* tetragonal La₂Zn₃InAl₄ (space group No. 115), neutral In-on-La antisite, 30 atoms/cell: DFT-LDA electronic density of states near the Fermi level (within about 0.4 eV) 0.308 states/eV per atom
* cubic Sc₂Ir (space group No. 227), Ti-on-Sc substitution (6-fold site), sublattice concentration 1/16: TPSS electronic density of states near the Fermi level (within about 0.4 eV) 0.823 states/eV per atom